Hf$_2$C(11$\bar{2}$0) (R$\bar{3}$m, no. 166), 6.5 Å thick film by mBEEF (remark: doubtful: the average over energy may be far from the value at the Fermi level itself, and can even change the other way) → mean density of states in a window of roughly ±0.2 eV centred on E$_F$ 0.800 states/eV per atom
CaPt$_2$GeSi(100) (P4/nmm, no. 129), 12.7 Å thick film by r²SCAN+SOC → mean density of states in a window of roughly ±0.2 eV centred on E$_F$ 0.336 states/eV per atom
Rh$_2$CoSn(100) (I4/mmm, no. 139), 4.0 Å thick film by MS1 → mean density of states in a window of roughly ±0.2 eV centred on E$_F$ 0.704 states/eV per atom, DOS spin polarization near E$_F$ -21.44 %, maximum atom-resolved spin moment 2.047 μ_B
Nb4AuAlC2 (P-6m2) by HSE → mean density of states in a window of roughly ±0.2 eV centred on E$_F$ 0.312 states/eV per atom
K2NiF4-type Cs$_2$AgF$_4$(100) (I4/mmm, no. 139), 11.1 Å thick film by DFT-LDA → mean density of states in a window of roughly ±0.2 eV centred on E$_F$ 0.413 states/eV per atom
BaNiSn(001) (P2$_1$3, no. 198), 13.7 Å thick film by optB86b-vdW → mean density of states in a window of roughly ±0.2 eV centred on E$_F$ 0.520 states/eV per atom
WPt$_5$(010) (Cmmm, no. 65), 5.9 Å thick film by GGA-PBEsol → mean density of states in a window of roughly ±0.2 eV centred on E$_F$ 1.256 states/eV per atom
Sc$_4$PtCu$_2$Al (R$\bar{3}$m, no. 166) by HSE → mean density of states in a window of roughly ±0.2 eV centred on E$_F$ 0.578 states/eV per atom
Ni3InAl2, (110) film, about 8 Å thick (on the ordered crystal's own axes), with Si for the outermost Al by HSE → mean density of states in a window of roughly ±0.2 eV centred on E$_F$ 0.352 states/eV per atom
In6GaSn2 (C2/m), (100) surface, 18.6 Å film by r²SCAN (remark: doubtful) → mean density of states in a window of roughly ±0.2 eV centred on E$_F$ 0.407 states/eV per atom
Ru$_4$PdSi$_5$ (P4/mmm, no. 123) by DFT-LDA → mean density of states in a window of roughly ±0.2 eV centred on E$_F$ 0.214 states/eV per atom
TiV$_2$Se$_6$ (C2/m, no. 12) by DFT-LDA → mean density of states in a window of roughly ±0.2 eV centred on E$_F$ 0.449 states/eV per atom, DOS spin polarization near E$_F$ 29.42 %, maximum atom-resolved spin moment 1.176 μ_B